Relaxed structures from a DFT study of these cases:
- an As vacancy with added H near the interface of Al2O3 on cation-terminated In0.5Ga0.5As(001)
- an As vacancy near the interface of Al2O3 on cation-terminated In0.5Ga0.5As(001)

They can include metastable forms and reference structures, such as a clean host or a free molecule. Learned potentials proposed many of the starting structures, and made any amorphous part.

A periodic cell (Al58As47Ga28H3In28O98, charge +2), relaxed in r2SCAN:
262
Lattice="11.849 0 0 0 11.7451 0 0.4268 0.5867 31.418" pbc="T T T"
In 0.474 0.123 0.04
In 6.545 5.633 0.001
Ga 9.112 3.146 0.094
O 7.897 10.613 0.134
Ga 2.666 3.32 0.218
In 11.46 6.606 0.264
In 6.152 0.077 0.453
Ga 2.924 9.181 0.848
Ga 8.998 9.289 0.835
As 4.407 4.745 1.497
As 7.672 1.822 1.656
As 10.279 4.721 1.657
As 7.559 7.473 1.726
As 1.707 1.67 1.81
As 1.572 7.476 1.826
As 10.574 10.793 1.873
As 4.444 10.638 1.999
In 0.077 3.222 3.087
In 5.95 3.283 3.054
Ga 9.05 0.378 3.201
Ga 3.142 6.092 3.153
Ga 8.905 6.084 3.221
In 6.03 8.969 3.249
In 0.11 9.131 3.293
Ga 3.035 0.363 3.375
As 1.729 4.64 4.594
As 7.672 10.542 4.596
As 4.496 1.811 4.702
As 10.342 1.848 4.697
As 7.553 4.633 4.683
As 4.373 7.594 4.708
As 10.325 7.583 4.652
As 1.714 10.564 4.781
In 6.085 0.257 6.084
In 11.914 0.324 6.139
Ga 3.076 3.241 6.111
In 0.126 6.117 6.051
In 6.006 6.141 6.139
Ga 8.997 9.088 6.094
Ga 8.956 3.23 6.158
Ga 3.072 9.089 6.175
As 7.629 1.727 7.624
As 1.702 1.797 7.593
As 4.418 4.675 7.629
As 10.382 4.683 7.586
As 1.678 7.599 7.582
As 7.635 7.622 7.585
As 4.473 10.553 7.588
As 10.332 10.557 7.599
Ga 3.098 0.312 8.967
Ga 9.018 6.144 9.012
Ga 3.037 6.155 9.013
In 11.924 9.057 9.019
Ga 8.992 0.269 9.081
In 6.033 3.206 9.072
In 11.934 3.211 9.098
In 6.069 9.1 9.057
As 1.643 10.63 10.419
As 4.441 1.696 10.513
As 7.687 4.681 10.501
As 4.458 7.539 10.51
As 10.368 1.709 10.583
As 1.723 4.724 10.581
As 10.332 7.628 10.556
As 7.643 10.542 10.572
Ga 3.335 9.378 11.55
Ga 3.028 3.114 11.93
In 11.71 5.917 11.927
In 6.092 0.315 12.026
Ga 8.993 3.203 12.011
In 6.164 6.169 11.997
In 11.947 0.235 12.082
Ga 8.953 9.055 12.054
As 4.636 4.439 13.247
As 4.39 10.516 13.361
As 1.624 1.823 13.489
As 7.694 1.766 13.526
As 10.422 10.374 13.508
As 7.618 7.62 13.587
As 10.301 4.624 13.653
H 3.729 5.39 14.003
Ga 2.988 11.979 14.738
In 5.94 9.132 14.948
Ga 9.076 11.964 14.924
In 6.006 3.112 15.088
Ga 8.983 6.162 15.12
In 11.87 3.153 15.195
Ga 2.259 6.839 15.152
In 11.753 8.825 15.213
As 2.091 4.502 16.153
As 1.583 10.6 16.195
As 4.542 1.302 16.313
As 7.46 10.77 16.299
As 4.378 7.587 16.403
As 7.641 4.544 16.54
As 10.399 1.488 16.593
As 10.335 7.342 16.823
Ga 8.744 9.108 17.496
Ga 2.904 9.118 17.588
Ga 3.186 2.697 17.669
In 6.391 6.463 17.772
Ga 8.895 2.805 18.035
In 0.539 0.354 18.125
O 1.522 7.878 18.192
In 6.134 0.354 18.348
In 1.613 5.794 18.265
O 7.324 8.189 18.38
O 1.641 2.123 18.596
O 4.354 3.375 18.937
O 7.861 1.5 18.952
H 9.653 3.717 19.025
O 2.896 10.158 19.054
O 8.711 10.184 19.127
O 3.35 6.027 19.542
O 4.374 0.774 19.606
Al 0.955 8.456 19.738
O 5.763 10.321 19.695
O 0.791 4.66 19.801
Al 4.622 4.846 19.816
O 6.046 5.896 19.782
Al 7.216 9.318 19.765
O 11.286 9.292 19.815
O 11.672 11.732 20.016
Al 1.184 2.954 20.102
Al 10.134 10.698 20.144
Al 4.055 10.849 20.155
Al 4.425 2.278 20.627
O 11.932 7.13 20.661
Al 8.032 1.51 20.779
O 11.487 2.534 20.811
O 6.31 2.263 20.915
O 2.323 8.377 20.889
O 9.594 0.551 21.12
O 2.639 2.952 21.097
Al 3.141 6.874 21.071
O 7.207 8.246 21.205
Al 0.487 5.574 21.278
O 4.768 4.064 21.392
Al 6.24 6.74 21.371
O 8.595 3.141 21.516
Al 10.911 8.453 21.456
O 9.526 9.689 21.514
Al 11.439 0.88 21.667
O 3.244 10.664 21.811
Al 10.324 3.328 21.944
O 7.359 11.952 21.926
Al 6.783 3.712 21.95
O 2.167 5.688 21.997
O 4.602 6.951 21.99
O 4.338 1.233 22.196
O 10.954 4.976 22.201
O 1.278 0.958 22.393
O 6.96 5.469 22.368
Al 2.179 9.31 22.425
Al 3.094 4.1 22.46
O 9.847 7.456 22.494
O 0.351 9.166 22.496
Al 8.435 8.626 22.554
Al 6.012 1.101 22.652
Al 8.998 11.493 22.817
Al 2.9 12.13 22.841
O 10.875 11.498 23.07
O 11.041 2.353 23.239
O 6.546 2.717 23.387
Al 10.269 6.077 23.497
O 1.615 3.785 23.601
O 2.881 8.116 23.588
O 4.179 4.766 23.72
O 8.526 10.011 23.74
Al 1.073 2.09 23.805
Al 11.85 10.298 23.847
O 8.85 1.199 23.943
Al 3.812 6.575 23.857
O 7.59 7.724 23.865
Al 7.255 6.026 24.076
O 1.836 10.375 24.06
O 8.953 5.21 24.243
O 6.189 0.476 24.398
O 2.819 1.326 24.368
O 11.764 6.396 24.417
Al 7.355 1.79 24.633
Al 1.188 5.141 24.735
O 5.311 6.834 24.735
Al 10.332 1.685 24.89
Al 2.423 8.997 25.07
Al 8.177 8.961 25.146
O 12.111 1.46 25.231
O 11.04 9.581 25.232
Al 5.068 4.614 25.252
O 6.817 4.79 25.261
O 2.637 5.979 25.25
O 6.366 9.56 25.425
O 9.488 7.585 25.558
Al 8.561 4.155 25.709
Al 11.419 7.801 25.705
O 10.261 3.373 25.765
Al 3.708 1.461 25.9
Al 5.416 8.171 25.913
Al 6.089 11.236 25.873
O 4.658 3.009 25.98
O 7.853 2.538 26.094
O 1.264 8.335 26.192
O 3.743 8.765 26.191
O 9.762 0.509 26.265
O 1.056 4.32 26.306
O 4.581 11.804 26.558
O 8.611 9.711 26.732
Al 10.299 10.522 26.709
Al 0.751 1.061 26.846
O 4.552 5.354 26.896
Al 2.641 5.115 27.027
O 11.164 6.58 27.041
O 2.407 1.497 27.135
Al 11.434 3.68 27.084
Al 9.398 6.659 27.06
O 6.607 7.471 27.08
O 12.106 11.187 27.061
O 6.957 12.068 27.215
O 8.757 5.042 27.259
Al 8.479 1.275 27.371
Al 2.616 8.112 27.578
Al 4.879 3.664 27.749
O 11.563 2.086 27.868
O 1.94 6.469 27.976
Al 5.626 6.33 28.116
Al 7.653 8.831 28.061
O 3.122 3.819 28.214
O 10.841 9.453 28.213
Al 12.13 6.218 28.44
O 4.193 7.572 28.375
Al 5.429 12.115 28.369
O 4.93 2.099 28.49
O 6.298 4.611 28.469
O 8.887 7.46 28.48
O 6.084 9.709 28.458
O 8.854 2.659 28.556
Al 12.223 10.428 28.619
Al 8.045 4.214 28.719
O 11.765 4.508 28.681
O 1.973 9.534 28.676
Al 3.097 1.959 28.766
O 9.248 12.037 28.809
Al 10.543 1.441 29.218
O 3.725 11.909 29.16
Al 5.202 8.563 29.427
Al 10.018 8.475 29.467
O 8.458 9.491 29.552
O 6.191 7.108 29.74
O 11.454 7.186 29.679
O 11.753 11.792 29.712
Al 3.032 10.474 29.757
Al 8.088 11.154 29.789
O 6.535 12.03 29.838
O 1.738 2.15 29.928
Al 0.646 3.551 30.015
O 8.342 4.75 30.435
O 10.904 2.692 30.574
O 4.182 9.374 30.581
H 4.149 3.279 30.676
O 1.492 4.669 31.07
O 10.493 8.817 31.188
O 2.14 10.778 31.244

A periodic cell (Al58As47Ga28H3In28O98, charge +1, net moment 1 μB), relaxed in r2SCAN:
262
Lattice="11.849 0 0 0 11.7451 0 0.4268 0.5867 31.418" pbc="T T T"
In 0.476 0.133 0.05
In 6.54 5.647 0.012
Ga 9.109 3.158 0.097
O 7.892 10.621 0.134
Ga 2.67 3.339 0.235
In 11.452 6.626 0.274
In 6.15 0.09 0.456
Ga 8.994 9.301 0.845
Ga 2.922 9.197 0.853
As 4.399 4.772 1.513
As 7.663 1.843 1.661
As 10.269 4.739 1.663
As 7.549 7.495 1.736
As 1.697 1.692 1.819
As 1.562 7.505 1.84
As 10.565 10.814 1.878
As 4.435 10.661 2.004
In 0.071 3.249 3.108
In 5.944 3.309 3.075
Ga 9.045 0.404 3.216
Ga 3.13 6.121 3.179
Ga 8.896 6.109 3.237
In 6.019 8.993 3.268
In 0.102 9.166 3.318
Ga 3.026 0.387 3.391
As 1.717 4.671 4.616
As 7.659 10.573 4.606
As 4.48 1.842 4.716
As 10.331 1.88 4.712
As 7.538 4.67 4.702
As 4.356 7.631 4.73
As 10.316 7.612 4.662
As 1.697 10.607 4.807
In 6.072 0.289 6.104
Ga 3.064 3.273 6.145
In 0.117 6.157 6.084
Ga 8.984 9.119 6.109
In 11.913 0.385 6.185
Ga 8.95 3.27 6.181
In 5.985 6.173 6.175
Ga 3.046 9.125 6.21
As 7.612 1.769 7.632
As 10.369 4.726 7.612
As 1.668 7.627 7.619
As 7.626 7.658 7.601
As 4.442 10.61 7.607
As 10.321 10.594 7.602
As 1.675 1.877 7.652
As 4.392 4.712 7.664
Ga 3.08 0.382 9.013
In 11.881 9.075 9.045
Ga 8.982 0.312 9.083
In 6.017 3.239 9.101
Ga 2.989 6.156 9.092
Ga 9.013 6.186 9.057
In 6.036 9.13 9.053
In 11.948 3.347 9.194
As 1.639 10.644 10.418
As 7.666 4.715 10.523
As 4.466 7.553 10.515
As 7.588 10.603 10.544
As 4.397 1.793 10.571
As 10.367 1.76 10.566
As 10.332 7.637 10.588
As 1.628 4.889 10.74
Ga 3.331 9.382 11.554
In 11.96 0.295 12.05
In 6.059 0.368 12.032
Ga 3.027 3.28 12.01
Ga 9.026 3.264 12.01
Ga 8.912 9.091 11.974
In 6.119 6.153 12.056
In 11.93 6.434 12.361
As 4.54 4.607 13.442
As 4.406 10.505 13.363
As 10.313 10.503 13.408
As 1.661 1.82 13.489
As 7.689 1.814 13.505
As 10.366 4.681 13.591
As 7.66 7.612 13.557
H 2.143 6.922 14.121
Ga 2.981 11.93 14.754
Ga 3.222 6.046 14.896
In 5.983 9.095 14.915
Ga 9.028 12.008 14.913
In 5.977 3.107 15.049
In 11.568 8.815 14.957
In 11.828 3.112 15.108
Ga 9.003 6.095 15.099
As 1.519 10.467 16.088
As 2.05 4.348 16.233
As 4.564 1.251 16.301
As 7.484 10.728 16.293
As 4.485 7.531 16.426
As 7.655 4.485 16.526
As 10.415 1.463 16.58
As 10.39 7.323 16.744
Ga 2.859 9.027 17.504
Ga 8.797 9.073 17.469
Ga 3.193 2.637 17.648
In 6.468 6.417 17.766
Ga 8.912 2.779 18.018
In 0.561 12.021 18.072
In 1.624 5.762 18.23
O 1.514 7.824 18.189
In 6.156 12.055 18.313
O 7.412 8.134 18.382
O 1.665 2.025 18.606
O 7.871 1.474 18.94
O 4.359 3.323 18.935
H 9.663 3.68 19.028
O 2.948 10.095 18.961
O 8.739 10.162 19.106
O 3.366 5.992 19.521
O 4.401 0.723 19.599
Al 0.952 8.402 19.726
Al 7.252 9.281 19.742
O 5.789 10.266 19.67
O 0.813 4.616 19.786
Al 4.636 4.807 19.79
O 6.063 5.858 19.775
O 11.295 9.252 19.814
O 11.683 11.693 19.983
Al 1.201 2.905 20.081
Al 10.148 10.666 20.126
Al 4.069 10.79 20.099
Al 4.436 2.237 20.603
O 11.933 7.09 20.664
Al 8.043 1.485 20.76
O 11.503 2.498 20.806
O 6.32 2.232 20.91
O 2.329 8.347 20.867
Al 3.155 6.844 21.042
O 9.609 0.524 21.104
O 2.651 2.918 21.09
O 7.222 8.217 21.195
Al 0.505 5.53 21.257
O 4.784 4.038 21.378
Al 6.249 6.713 21.353
O 8.605 3.114 21.506
Al 10.917 8.421 21.451
O 9.534 9.66 21.503
Al 11.456 0.837 21.628
O 3.239 10.639 21.766
Al 10.335 3.293 21.93
Al 6.784 3.691 21.933
O 7.377 11.932 21.921
O 2.184 5.663 21.981
O 4.61 6.934 21.975
O 4.35 1.207 22.189
O 10.968 4.944 22.187
O 1.282 0.931 22.379
Al 3.111 4.073 22.442
O 6.972 5.448 22.359
Al 2.186 9.286 22.399
O 9.851 7.43 22.491
Al 8.441 8.604 22.545
O 0.358 9.136 22.491
Al 6.026 1.085 22.635
Al 9.012 11.475 22.803
Al 2.908 12.105 22.817
O 10.889 11.475 23.047
O 11.05 2.348 23.246
O 6.559 2.702 23.376
Al 10.287 6.044 23.476
O 1.627 3.764 23.591
O 2.889 8.1 23.572
O 4.189 4.752 23.704
O 8.537 9.992 23.729
Al 1.074 2.069 23.787
Al 3.817 6.559 23.828
Al 11.861 10.28 23.833
O 8.868 1.176 23.938
O 7.592 7.708 23.862
O 1.849 10.359 24.039
Al 7.279 6.004 24.059
O 8.967 5.194 24.237
O 6.204 0.462 24.388
O 2.825 1.305 24.351
O 11.768 6.374 24.412
Al 7.372 1.774 24.616
Al 1.198 5.119 24.722
O 5.302 6.816 24.731
Al 10.341 1.683 24.888
Al 2.431 8.98 25.052
Al 8.181 8.951 25.138
O 12.119 1.446 25.224
Al 5.07 4.631 25.245
O 2.643 5.963 25.236
O 11.049 9.575 25.224
O 6.825 4.788 25.256
O 6.369 9.553 25.418
O 9.491 7.582 25.559
Al 8.566 4.148 25.709
Al 11.421 7.788 25.694
O 10.267 3.368 25.77
Al 3.711 1.463 25.884
Al 5.418 8.16 25.899
Al 6.096 11.232 25.868
O 4.654 3.019 25.971
O 7.86 2.529 26.078
O 1.269 8.326 26.177
O 3.746 8.758 26.181
O 9.769 0.507 26.269
O 1.06 4.314 26.3
O 4.589 11.809 26.548
O 8.613 9.711 26.722
Al 10.306 10.518 26.7
Al 0.757 1.058 26.84
O 4.551 5.36 26.895
Al 2.641 5.114 27.018
O 11.167 6.58 27.042
O 2.412 1.499 27.124
Al 11.44 3.678 27.086
Al 9.4 6.661 27.06
O 6.603 7.471 27.078
O 12.114 11.183 27.059
O 6.964 12.064 27.214
O 8.756 5.046 27.255
Al 8.483 1.279 27.37
Al 2.618 8.113 27.571
Al 4.878 3.668 27.741
O 11.568 2.083 27.865
O 1.94 6.47 27.967
Al 5.622 6.335 28.119
Al 7.65 8.838 28.054
O 3.122 3.82 28.207
O 10.841 9.457 28.212
Al 12.132 6.222 28.444
O 4.189 7.577 28.378
Al 5.431 12.118 28.363
O 4.931 2.102 28.483
O 8.84 2.668 28.545
O 6.294 4.617 28.466
O 8.886 7.466 28.477
O 6.079 9.712 28.451
Al 12.225 10.429 28.619
Al 8.04 4.223 28.719
O 11.771 4.511 28.68
O 1.975 9.534 28.672
Al 3.097 1.963 28.758
O 9.251 12.05 28.817
O 3.725 11.911 29.149
Al 10.56 1.435 29.223
Al 5.201 8.569 29.427
Al 10.014 8.483 29.467
O 8.454 9.502 29.541
O 6.19 7.115 29.74
O 11.455 7.194 29.681
O 11.761 11.792 29.713
Al 3.033 10.479 29.755
Al 8.088 11.164 29.791
O 6.532 12.035 29.837
O 1.738 2.152 29.921
Al 0.651 3.556 30.018
O 8.34 4.762 30.433
O 10.905 2.698 30.57
O 4.182 9.382 30.582
H 4.146 3.294 30.686
O 1.497 4.678 31.066
O 10.484 8.831 31.186
O 2.141 10.789 31.238

A periodic cell (Al58As47Ga28H3In28O98), relaxed in r2SCAN:
262
Lattice="11.849 0 0 0 11.7451 0 0.4268 0.5867 31.418" pbc="T T T"
In 6.546 5.647 0.024
In 0.485 0.117 0.071
Ga 9.114 3.147 0.1
O 7.904 10.611 0.136
Ga 2.686 3.323 0.25
In 11.45 6.637 0.283
In 6.161 0.082 0.462
Ga 2.937 9.186 0.867
Ga 9.004 9.297 0.863
As 4.411 4.764 1.525
As 7.676 1.834 1.669
As 10.285 4.731 1.658
As 1.709 1.682 1.835
As 1.577 7.495 1.85
As 7.565 7.487 1.754
As 10.579 10.801 1.898
As 4.45 10.65 2.011
In 0.089 3.255 3.123
In 5.962 3.304 3.093
Ga 9.06 0.4 3.238
Ga 3.15 6.116 3.205
Ga 8.926 6.1 3.25
In 6.035 8.991 3.29
In 0.126 9.155 3.342
Ga 3.043 0.372 3.406
As 1.73 4.674 4.636
As 7.673 10.57 4.625
As 4.5 1.825 4.721
As 10.35 1.885 4.721
As 7.569 4.664 4.709
As 10.345 7.599 4.682
As 4.387 7.622 4.757
As 1.723 10.593 4.829
In 6.084 0.282 6.137
Ga 3.085 3.259 6.15
In 0.154 6.171 6.137
Ga 9.006 9.111 6.126
In 0.092 0.392 6.195
Ga 8.974 3.271 6.208
In 6.052 6.184 6.204
Ga 3.068 9.108 6.253
As 4.449 4.686 7.632
As 10.387 4.73 7.644
As 7.684 7.664 7.649
As 4.466 10.604 7.639
As 10.321 10.621 7.592
As 7.632 1.769 7.656
As 1.705 1.867 7.662
As 1.703 7.626 7.68
Ga 8.998 0.321 9.122
Ga 3.074 0.354 9.061
In 6.05 3.247 9.132
Ga 3.106 6.12 9.098
Ga 9.074 6.202 9.137
In 6.06 9.126 9.095
In 11.898 9.159 9.051
In 11.963 3.321 9.203
As 4.486 7.597 10.507
As 1.685 10.631 10.461
As 4.428 1.784 10.581
As 10.367 1.777 10.61
As 7.675 4.733 10.575
As 10.453 7.657 10.648
As 7.638 10.579 10.586
As 1.694 4.843 10.687
Ga 2.773 8.841 11.805
In 5.988 0.258 12.045
In 11.964 0.263 12.043
Ga 3.012 3.242 12
Ga 8.992 9.081 12.02
Ga 9.094 3.349 12.077
In 6.097 6.218 12.052
In 0.735 6.939 12.146
As 4.247 10.365 13.255
As 7.656 1.817 13.449
As 10.574 4.899 13.399
As 1.664 1.816 13.489
As 4.461 4.667 13.465
As 10.337 10.504 13.508
As 7.698 7.615 13.587
H 0.597 7.585 14.126
Ga 3.055 11.942 14.692
In 5.965 9.162 14.802
Ga 8.987 0.31 14.893
In 5.993 3.132 15.006
In 11.866 3.265 14.984
Ga 9.081 6.017 15.012
In 11.653 8.908 15.132
Ga 3.373 5.78 15.293
As 1.567 10.617 16.144
As 4.473 1.413 16.3
As 7.43 10.763 16.281
As 4.544 7.592 16.401
As 10.374 1.616 16.471
As 7.664 4.514 16.495
As 1.703 4.633 16.544
As 10.276 7.388 16.778
Ga 2.866 9.027 17.399
Ga 8.699 9.115 17.511
Ga 3.064 2.826 17.643
In 6.476 6.405 17.805
In 0.396 0.448 17.982
Ga 8.873 2.811 18.003
O 1.516 7.974 18.161
In 6.076 0.386 18.276
In 0.439 6.189 18.338
O 7.319 8.176 18.407
O 1.612 2.063 18.596
O 7.85 1.482 18.92
O 4.336 3.309 18.931
H 9.629 3.7 19.026
O 2.796 10.021 19.068
O 8.719 10.17 19.127
O 3.383 6.008 19.499
O 4.319 0.699 19.583
Al 1.352 8.98 19.586
O 5.71 10.254 19.683
O 0.731 4.599 19.765
Al 4.586 4.819 19.774
O 6.084 5.804 19.79
Al 7.199 9.302 19.782
O 11.498 9.316 19.831
O 11.651 11.745 19.927
Al 1.156 2.927 20.07
Al 10.185 10.626 20.12
Al 4.025 10.786 20.133
O 11.795 6.935 20.476
Al 4.385 2.231 20.576
Al 8.024 1.46 20.743
O 11.471 2.482 20.82
O 6.285 2.188 20.893
O 2.275 8.306 20.938
Al 3.112 6.798 20.984
O 9.586 0.475 21.11
O 2.611 2.914 21.082
O 7.199 8.201 21.204
Al 0.476 5.488 21.254
Al 11.014 8.324 21.337
O 4.764 4.009 21.365
Al 6.212 6.697 21.357
O 9.597 9.521 21.403
O 8.578 3.082 21.499
Al 11.438 0.822 21.616
O 3.191 10.607 21.784
Al 10.307 3.268 21.947
Al 6.725 3.675 21.906
O 7.359 11.91 21.917
O 2.142 5.646 21.983
O 4.564 6.915 21.976
O 4.32 1.175 22.166
O 10.973 4.891 22.236
O 1.261 0.91 22.378
Al 3.087 4.065 22.431
O 6.942 5.426 22.359
O 9.909 7.376 22.471
Al 8.508 8.54 22.498
O 0.351 9.034 22.518
Al 2.169 9.231 22.461
Al 6 1.07 22.612
Al 8.995 11.482 22.807
Al 2.883 12.088 22.817
O 10.88 11.423 23.015
O 11.025 2.31 23.257
O 6.533 2.682 23.355
Al 10.295 6.014 23.492
O 1.621 3.733 23.602
O 2.898 8.086 23.627
O 4.178 4.736 23.691
O 8.57 9.952 23.668
Al 1.051 2.046 23.786
Al 3.824 6.545 23.798
O 7.623 7.675 23.837
Al 11.822 10.21 23.812
O 8.853 1.155 23.95
Al 7.282 5.977 24.048
O 1.809 10.32 24.058
O 8.963 5.164 24.241
O 2.813 1.272 24.353
O 11.772 6.345 24.44
O 6.188 12.191 24.377
Al 7.346 1.766 24.602
Al 1.202 5.091 24.729
O 5.302 6.797 24.724
Al 10.327 1.67 24.906
Al 8.193 8.928 25.099
Al 2.42 8.967 25.092
O 12.107 1.433 25.232
Al 5.052 4.632 25.241
O 2.65 5.927 25.247
O 11.038 9.545 25.236
O 6.812 4.77 25.251
O 6.371 9.532 25.389
O 9.492 7.553 25.557
Al 8.551 4.131 25.716
Al 11.42 7.756 25.706
O 10.255 3.35 25.789
Al 3.709 1.446 25.88
Al 5.415 8.144 25.888
Al 6.095 11.212 25.857
O 4.642 3.01 25.965
O 7.848 2.508 26.067
O 1.262 8.303 26.211
O 3.746 8.74 26.212
O 1.054 4.289 26.311
O 9.764 12.233 26.275
O 4.588 11.789 26.539
O 8.606 9.69 26.695
Al 10.302 10.496 26.699
Al 0.757 1.036 26.841
O 4.549 5.348 26.903
Al 2.637 5.093 27.022
O 2.412 1.477 27.122
Al 11.437 3.657 27.097
Al 9.392 6.642 27.063
O 11.157 6.555 27.058
O 6.585 7.461 27.081
O 12.114 11.162 27.065
O 6.965 12.039 27.208
O 8.734 5.034 27.259
Al 8.476 1.268 27.373
Al 2.616 8.085 27.598
Al 4.875 3.651 27.738
O 11.567 2.057 27.872
O 1.934 6.442 27.983
Al 7.639 8.831 28.037
Al 5.613 6.323 28.13
O 3.122 3.797 28.209
O 10.831 9.445 28.213
O 4.179 7.55 28.412
O 6.06 9.705 28.433
Al 5.434 12.088 28.36
O 4.934 2.078 28.47
O 8.804 2.658 28.541
O 6.28 4.605 28.481
Al 12.124 6.2 28.459
O 8.875 7.459 28.472
Al 12.224 10.405 28.624
Al 8.025 4.213 28.728
O 11.769 4.486 28.692
O 1.971 9.512 28.692
Al 3.1 1.94 28.757
O 9.256 12.043 28.824
O 3.726 11.889 29.144
Al 10.585 1.397 29.237
Al 5.204 8.559 29.432
Al 10 8.473 29.466
O 8.44 9.496 29.525
O 6.202 7.112 29.744
O 11.446 7.182 29.688
O 11.771 11.762 29.726
Al 3.034 10.463 29.766
Al 8.094 11.157 29.798
O 6.534 12.017 29.839
O 1.74 2.124 29.92
Al 0.661 3.532 30.028
O 8.343 4.754 30.437
O 10.91 2.674 30.572
O 4.192 9.375 30.589
H 4.155 3.272 30.694
O 1.513 4.652 31.068
O 10.479 8.834 31.179
O 2.152 10.779 31.252
